{"formula": "tetragonal rubidium gallium bromide RbGaBr₄", "sg": "I4₁/a", "xc": "r²SCAN+rVV10", "calculated band gap Eg [eV]": 3.76}
{"formula": "cubic palladium tin boride Pd₆Sn₂B", "sg": "Fm3̄m", "xc": "r2SCAN", "calculated band gap Eg [eV]": 0.00}